Computed values

Formula  Case  Functional  Remark  Result
clean TiN (100) facet  reaction [CH3O3S]* + MoCl5 → Cl* + [CH3O3S]MoCl4* at a full inhibitor layer of methanesulfonic acid (bound by MeSO3H → CH3SO3* + ½ H2; 5.6 per nm²), less one molecule per cell,, 1.78 nm² supercell, gas pressure 10 Pa  transition-state theory on r2SCAN+rVV10  not checked against measurements; each molecule is taken to wait as the bound ion; from a constrained structure, not a true saddle; the adsorbed precursor is ionized, so this holds only at about one per cell; the final products' energy is unknown; with estimated vibrations  log10(net TOF / s⁻¹) at 250 °C, without competing reactions -29.1; log10(net TOF / s⁻¹) at 400 °C, without competing reactions -21.9; log10(net TOF / s⁻¹) at 550 °C, without competing reactions -18.3
clean Ru(0001)  reaction [C4H9Si]H* + Ru(EtCp)2 → [C4H9Si]Ru(EtCp)* + EtCpH (Ru(EtCp)2 = bis(ethylcyclopentadienyl)ruthenium) at a full inhibitor layer of butylsilane (bound by SiH3(nBu) → SiC4H10* + H2; 6.3 per nm²), less one molecule per cell,, 1.57 nm² supercell, gas pressure 10 Pa  transition-state theory on r2SCAN+rVV10  not checked against measurements; from a constrained structure, not a true saddle; the final products' energy is unknown; the reference layer relaxed to a lower form; with estimated vibrations  log10(net TOF / s⁻¹) at 150 °C, without competing reactions -95.1; log10(net TOF / s⁻¹) at 250 °C, without competing reactions -77.3; log10(net TOF / s⁻¹) at 350 °C, without competing reactions -65.1
bare Cu(111)  reaction [C6H6N]* + NiCp2 → C5H5* + [C6H6N]Ni(C5H5) (NiCp2 = bis(cyclopentadienyl)nickel) at a full inhibitor layer of aniline (bound by aniline → C6H6N* + ½ H2; 5.4 per nm²), less one molecule per cell,, 1.48 nm² cell  rev-vdW-DF2//r2SCAN+rVV10  not checked against measurements  ΔE, separated reactants → separated products 1.10 eV
OH-terminated amorphous HfO2 (6.7 OH nm⁻²)  reaction HfCl4 → HfCl3* + Cl* at a full inhibitor layer of butyl(dimethylamino)dimethylsilane (bound by SiMe2(nBu)(NMe2) + H* → SiC6H15* + C2H7N; 2.5 per nm²), 1.19 nm² periodic slab model  optB88-vdW//r2SCAN+rVV10  not checked against measurements; in the adsorbed product the ligand only bridges to the surface; one patch of a glass that a learned potential made; other bonds change too  adsorbed-product state energy with respect to the isolated reactants -1.42 eV